| crystal | symmetry | theory | remark | magnetic moment per atom [μ_B/atom] |
|---|---|---|---|---|
| Hf1 O6 Sr1 Ta1 Tl1 | P4/nmm, tetragonal | r²SCAN | - | 0.00 |
| Gd3 In1 O6 | R$\bar{3}$, rhombohedral | r²SCAN | - | 0.00 |
| S8 Zr7 | Fm$\bar{3}$m, cubic | r²SCAN | - | 0.00 |
| wurtzite manganese mononitride | - | r²SCAN | the magnetic order is undecided | 0.00 |